[HSE06@PBE] MgCdIn4O8 [F-43m], on the lattice of MgCdGa4O8: calculated band gap = 3.70 eV